Calculated properties

crystal & system & theory & remark & thermochemical threshold at 0 K [eV] \\
\hline
the gas-phase dissociative electron attachment e⁻ + NiCl2(NCMe) → NiCl2⁻ + MeCN & NCMe: acetonitrile & r²SCAN-D4//ωB97X-D3(BJ) & not checked against measurements & -1.70 \\
reaction HfF$_{2}$Cl$_{2}$(g) + e⁻ → HfF$_{2}$Cl⁺(g) + Cl(g) + 2e⁻ & - & CCSD(T)//ωB97X-D3(BJ) & not checked against measurements & 13.22 \\
gas-phase ion-pair formation e⁻ + RhH(chd) → Rh(chd)⁺ + H⁻ + e⁻ & chd: 1,3-cyclohexadiene & PBE0-D3(BJ)//ωB97X-D3(BJ) & not checked against measurements & 8.09 \\
the gas-phase dissociative ionization e⁻ + MoBr(CO) → MoBr + CO⁺ + 2 e⁻ & - & CCSD(T)//ωB97X-D3(BJ) & not checked against measurements & 15.38 \\
gas-phase ion-pair process e⁻ + In(NCO)$_{2}$ → In(NCO)⁺ + NCO⁻ + e⁻ & - & r²SCAN-D4//ωB97X-D3(BJ) & not checked against measurements & 7.82 \\
gas-phase ion-pair formation e⁻ + Rh(EtCp)(C2H4)2 → Rh(EtCp)(C2H4)⁻ + C2H4⁺ + e⁻ & - & r²SCAN-D4//ωB97X-D3(BJ) & not checked against measurements & 10.95 \\
gas-phase ion-pair dissociation e⁻ + MoBr$_{3}$ → MoBr$_{2}$⁺ + Br⁻ + e⁻ & - & ωB97M-V//ωB97X-D3(BJ) & not checked against measurements & 8.50 \\
gas-phase dissociative electron attachment e⁻ + ScCl3(OMe2) → ScCl2(OMe2) + Cl⁻ & - & ωB97M-V//ωB97X-D3(BJ) & not checked against measurements & 1.57 \\
gas-phase ion-pair formation e⁻ + GaMe2(O2CH) → GaMe(O2CH)⁺ + CH3⁻ + e⁻ & - & PBE0-D3(BJ)//ωB97X-D3(BJ) & not checked against measurements & 10.00 \\
the gas-phase dissociative ionization e⁻ + BMe(OMe) → B(OMe)⁺ + CH3 + 2 e⁻ & - & r²SCAN-D4//ωB97X-D3(BJ) & not checked against measurements & 11.24 \\
gas-phase dissociative electron attachment e⁻ + n-C3F7OCH3 → C2F5⁻ + CH3OCF2 & parent molecule: heptafluoropropyl methyl ether & B2GP-PLYP-D3(BJ)//ωB97X-D3(BJ) & not checked against measurements & 1.99 \\
the gas-phase dissociative electron attachment e⁻ + MoCl2(CO)2 → MoCl(CO)2 + Cl⁻ & - & CCSD(T)//ωB97X-D3(BJ) & not checked against measurements; a ground state's spin is unsure & 0.44 \\
ionizing collision of an electron with a free (SiH$_{3}$)$_{2}$O molecule producing SiH$_{2}$(OSiH$_{3}$) + H⁺ + 2e & - & B2GP-PLYP-D3(BJ)//ωB97X-D3(BJ) & not checked against measurements & 17.44 \\
gas-phase ion-pair dissociation e⁻ + LaFCl$_{2}$ → LaFCl⁺ + Cl⁻ + e⁻ & - & ωB97M-V//ωB97X-D3(BJ) & not checked against measurements & 7.53 \\
the gas-phase dissociative ionization e⁻ + GaH2(OSiMe3) → GaH(OSiMe3) + H⁺ + 2 e⁻ & - & PBE0-D3(BJ)//ωB97X-D3(BJ) & not checked against measurements & 16.82 \\
gas-phase dissociative electron attachment e⁻ + MoOCl(OMe) → MoOCl⁻ + OCH3 & - & CCSD(T)//ωB97X-D3(BJ) & not checked against measurements; some of this molecule's thresholds have a large triples correction; a ground state's spin is unsure & 2.63 \\